Computed values

triclinic ScHf8TiN12 (001) [P-1] was studied in r²SCAN, where its E_surf equals 1.5 J/m².
The (21-31) surface of Sc5Pt9Si7 [P-6] was studied in r²SCAN, where its E_surf equals 1.6 J/m².
cubic Cu24Al7As (111) [Pm-3m] was studied in r²SCAN, where its E_surf equals 1.4 J/m².
The (105) surface of Ni2Pt7 [I4/mmm] was studied in r²SCAN, where its E_surf equals 1.9 J/m².
The (10-12) surface of Os3AlSi2 [P-3m1] was studied in r²SCAN, where its E_surf equals 2.2 J/m².
Within r2SCAN+rVV10, orthorhombic In6AsP5 (101) [C222] is found to have an E_surf of 0.8 J/m².
Within r²SCAN, hexagonal MgTiO2 (10-11) [P-6m2] (remark: may be polar) is found to have an E_surf of 1.3 J/m².
Within r2SCAN+rVV10, orthorhombic Li3I2Br (310) [Cmc21] is found to have an E_surf of 0.2 J/m².
Within r²SCAN, tetragonal Pr3Sm2Ge3 (100) [P4/m] is found to have an E_surf of 1.0 J/m².
Within r²SCAN, the (011) surface of Sr11CaGdBi11Cu12S36 [Pm] is found to have an E_surf of 0.4 J/m².
The (10-1) surface of InGa4As5 [P21] was studied in r2SCAN+rVV10, where its E_surf equals 0.7 J/m².
trigonal Cu2HfI6 (20-21) [P-3] was studied in r2SCAN+rVV10, where its E_surf equals 0.1 J/m².